crystal	symmetry	case	functional	largest paramagnetic-state d-shell local moment at long times [μ_B]	maximum instantaneous local moment of a d shell [μ_B]	quasiparticle mass enhancement
rhombohedral Sc4Pd2AgIn	R-3m	(11-20) biaxial strain, ε = -1%	PBEsol+DMFT	0.016	0.755	1.005